{"compound": "SnO2 (P42/mnm) at a substitutional I doping level of 5.7×10²⁰/cm³ (1.04% of O positions)", "system": "periodic array of neutral dopants, at the undoped r2SCAN lattice, site symmetry m, no spin-orbit coupling", "method": "r2SCAN meta-GGA", "remark": "the same calculation in HSE06 missed its lab check; another form is close in energy, and other methods may prefer it", "optical effective mass along c (undoped host with as many electrons in rigid bands) [m_e]": 0.303, "optical effective mass perpendicular to c (undoped host with as many electrons in rigid bands) [m_e]": 0.369}
{"compound": "2H-MoS2 (P63/mmc) with As on 1.56% of the S sites (5.8×10²⁰ cm⁻³)", "system": "bulk layered crystal, periodic array of neutral dopants, at the undoped r2SCAN+rVV10 lattice, no spin-orbit coupling", "method": "TASK on r²SCAN+rVV10 geometries", "remark": "the same calculation in HSE06 missed its lab check", "optical effective mass along c (undoped host with as many holes in rigid bands) [m_e]": 1.05, "optical effective mass perpendicular to c (undoped host with as many holes in rigid bands) [m_e]": 0.727}
{"compound": "wurtzite CdSe (P63mc) with I on 2.78% of the Se sites (4.9×10²⁰ cm⁻³)", "system": "periodic array of neutral dopants, at the undoped r2SCAN+rVV10 lattice, no spin-orbit coupling", "method": "LAK on r²SCAN geometries", "remark": "the same calculation in HSE06 missed its lab check", "optical effective mass along c (undoped host with as many electrons in rigid bands) [m_e]": 0.317, "optical effective mass perpendicular to c (undoped host with as many electrons in rigid bands) [m_e]": 0.349}
{"compound": "P6_3mc ZnO with a substitutional Ge_Zn concentration of 8.8×10²⁰ cm⁻³ (2.08% of Zn sites)", "system": "periodic array of neutral dopants, at the undoped r2SCAN lattice, site symmetry 3m, no spin-orbit coupling", "method": "r2SCAN meta-GGA", "remark": "the same calculation in HSE06 missed its lab check", "optical effective mass along c (undoped host with as many electrons in rigid bands) [m_e]": 0.509, "optical effective mass perpendicular to c (undoped host with as many electrons in rigid bands) [m_e]": 0.530}
{"compound": "2H-WSe2 (P63/mmc) with P on 2.08% of the Se sites (6.7×10²⁰ cm⁻³)", "system": "bulk layered crystal, periodic array of neutral dopants, at the undoped r2SCAN+rVV10 lattice, no spin-orbit coupling", "method": "r²SCAN on r²SCAN+rVV10 geometries", "remark": "the same calculation in HSE06 missed its lab check", "optical effective mass along c (undoped host with as many holes in rigid bands) [m_e]": 1.19, "optical effective mass perpendicular to c (undoped host with as many holes in rigid bands) [m_e]": 0.754}
{"compound": "Ti-doped GaN (P63mc, 6.25% of Ga sites substituted, 2.7×10²¹ cm⁻³)", "system": "periodic array of neutral dopants, at the undoped r2SCAN lattice, site symmetry m, no spin-orbit coupling", "method": "TASK on r²SCAN geometries", "remark": "the same calculation in HSE06 missed its lab check; another form is close in energy, and other methods may prefer it; dopant states pin the Fermi level, so the carrier count is an estimate", "optical effective mass along c (undoped host with as many electrons in rigid bands) [m_e]": 0.254, "optical effective mass perpendicular to c (undoped host with as many electrons in rigid bands) [m_e]": 0.287}
{"compound": "γ-InSe:Cl (R3m) with 6.25% of Se replaced by Cl (1.1 × 10^21 cm^-3)", "system": "bulk layered crystal, periodic array of neutral dopants, site beside 3 In (in its layer's upper half, along z), at the undoped r2SCAN+rVV10 lattice, no spin-orbit coupling", "method": "LAK on r²SCAN+rVV10 geometries", "remark": "the same calculation in HSE06 missed its lab check", "optical effective mass along c (undoped host with as many electrons in rigid bands) [m_e]": 0.414, "optical effective mass perpendicular to c (undoped host with as many electrons in rigid bands) [m_e]": 0.417}
{"compound": "Zn-doped InAlP2 (P-4m2, 1.4×10²¹ cm⁻³, 12.5% of In sites substituted)", "system": "ordered alloy, periodic array of neutral dopants, at the undoped r2SCAN lattice, no spin-orbit coupling", "method": "r2SCAN meta-GGA", "remark": "the same calculation in HSE06 missed its lab check", "optical effective mass along c (undoped host with as many holes in rigid bands) [m_e]": 0.723, "optical effective mass perpendicular to c (undoped host with as many holes in rigid bands) [m_e]": 0.680}
{"compound": "R3m-phase InGaZnO4 doped on the O site at I/(I + O) = 2.78 at.% (1.4×10²¹ I atoms/cm³)", "system": "crystal with Ga and Zn in separate layers, periodic array of neutral dopants, site beside 1 Ga and 3 Zn, at the undoped r2SCAN lattice, no spin-orbit coupling", "method": "TASK on r²SCAN geometries", "remark": "the same calculation in HSE06 missed its lab check", "optical effective mass along c (undoped host with as many electrons in rigid bands) [m_e]": 0.557, "optical effective mass perpendicular to c (undoped host with as many electrons in rigid bands) [m_e]": 0.444}